{"compound": "homogeneous gas reaction in which Ru(CO)4 oxidatively adds Si2H6 to afford Ru(SiH3)2(CO)4", "method": "PW6B95-D3(BJ)//ωB97X-D3(BJ)", "remark": "the same calculation in ωB97M-V missed its lab check on activation energies", "activation enthalpy ΔH‡ at 298 K for the singlet pathway from isolated reactants [kJ mol⁻¹]": -17.6}
{"compound": "protonolysis reaction SiHCl3(g) + HCOOH(g) → SiHCl2OCHO(g) + HCl(g)", "method": "ωB97M-V//ωB97X-D3(BJ)", "remark": "this method missed its lab check on activation energies", "activation enthalpy ΔH‡ at 298 K for the singlet pathway from isolated reactants [kJ mol⁻¹]": 61.3}